At the r2SCAN level, SrGa₂P₂ (P6₃/mmc) (at 300 K) shows a frequency below which heat is carried (50%) of 73 cm-1 and a frequency below which heat is carried (90%) of 137 cm-1.
At the r2SCAN level, cubic BaSnO₃ (Pm3̄m) (at 600 K) shows a frequency below which heat is carried (50%) of 90 cm-1 and a frequency below which heat is carried (90%) of 292 cm-1.